First-principles data

formula	symmetry	case	theory	perpendicular strain ε$_{⊥}$ along the (0001) normal [%]
intermetallic CoPdAg$_{2}$In	P3m1	biaxially strained by +2.4% in the (0001) plane	r2SCAN meta-GGA	-2.005
Si2GeSn	R3m	+2.4% biaxial strain in the (0001) plane	r2SCAN meta-GGA	-0.908
Hg$_{2}$Cd$_{4}$STe$_{5}$	P3m1	biaxially strained by -1% in the (0001) plane	r2SCAN meta-GGA	0.835
Zn$_{7}$HgS$_{6}$Te$_{2}$	P3m1	biaxially strained by +1% in the (0001) plane	r2SCAN meta-GGA	-0.603
InAlP2	P3m1	+3% biaxial strain in the (0001) plane	r2SCAN meta-GGA	-1.355
intermetallic YAl$_{2}$	P6/mmm	biaxially strained by -2% in the (0001) plane	r2SCAN meta-GGA	1.994
1T-SiTe2	P-3m1	+2.4% biaxial strain in the (0001) plane	r²SCAN+rVV10	-2.195
B$_{2}$Al$_{4}$P$_{5}$As	P3m1	biaxially strained by -0.75% in the (0001) plane	HSE06 hybrid DFT	0.324
TiHf$_{2}$S$_{2}$Se$_{4}$	P3m1	biaxially strained by -4.5% in the (0001) plane	r²SCAN+D3(BJ)	1.924
MgCdO$_{2}$ (magnesium cadmium oxide)	R3m	biaxially strained by +1.2% in the (0001) plane	r2SCAN meta-GGA	-0.883
Li$_{2}$TaBiO$_{6}$ (lithium tantalum bismuth oxide)	R3	biaxially strained by +1% in the (0001) plane	r2SCAN meta-GGA	-0.654
GaAlAsSb	P3m1	-1.2% biaxial strain in the (0001) plane	r2SCAN meta-GGA	0.484